LN-type ZnSnO₃, Ag-for-Zn substitution (AgZn), 1-in-8 replacement | DFT (r2SCAN) | net spin moment of the cell 0.999 μB | largest spin moment on one atom 0.417 μB